DFT results

formula & case & functional & remark & harmonic free energy of adsorption at 10 Pa (200 °C) [eV] & harmonic free energy of adsorption at 10 Pa (300 °C) [eV] & harmonic free energy of adsorption at 10 Pa (400 °C) [eV] \\
\hline
Ni(CO)4 surface species on a Ni2Al3(10-11) slab with aluminum termination & - & rev-vdW-DF2 & this method missed its lab check on binding energies & -0.69 & -0.38 & -0.07 \\
adsorbed CF2CCHCCF on θ-CuAl2(101) with mixed Al/Cu termination & - & rev-vdW-DF2 & this method missed its lab check on binding energies & -2.27 & -1.94 & -1.62 \\
Al(N(CH3)2)2Cl adsorbed on Al/Cu-terminated η2-CuAl(001) (axes b < c < a) & - & optB88-vdW//rev-vdW-DF2 & the same calculation in rev-vdW-DF2 missed its lab check on binding energies & -1.79 & -1.46 & -1.14 \\
Hf/N-terminated HfN(100) with adsorbed HfI4 & - & rev-vdW-DF2 & this method missed its lab check on binding energies & -3.32 & -3.03 & -2.73 \\
AlH3 surface species on a NiAl(100) slab with aluminum termination & - & RPBE//rev-vdW-DF2 & the same calculation in rev-vdW-DF2 missed its lab check on binding energies & -1.10 & -0.84 & -0.58 \\
Al(CH3CH(CH2)CH3)2(Me-amd) on Al/Ru-terminated RuAl(110) & Me-amd: N,N'-dimethylacetamidinate & optB88-vdW//rev-vdW-DF2 & the same calculation in rev-vdW-DF2 missed its lab check on binding energies & -0.92 & -0.55 & -0.19 \\
CH3CH2CHCH2* on Ir(100) & - & rev-vdW-DF2 & this method missed its lab check on binding energies & -0.47 & -0.19 & 0.08 \\
Al(acetylacetonato)(CH3)2 on a (100)-oriented Rh substrate & acac: acetylacetonate & r2SCAN+rVV10//rev-vdW-DF2 & the same calculation in rev-vdW-DF2 missed its lab check on binding energies & -1.43 & -1.09 & -0.76 \\
CH3OH* on TiSi2(131) (C54 phase, Si/Ti termination, cell with a < b < c) & - & RPBE//rev-vdW-DF2 & the same calculation in rev-vdW-DF2 missed its lab check on binding energies & 0.42 & 0.65 & 0.88 \\